Calculated properties

With DD-PBE0, we obtain for oxygen vacancy, low-density amorphous InGaZnO4, 4.75 g/cc (independent structural model 2 with 168 atoms) (remark: a learned potential made the glass; not checked against measurements) a transition level below conduction band (+2/0, between each charge's most stable site) of 0.77 eV.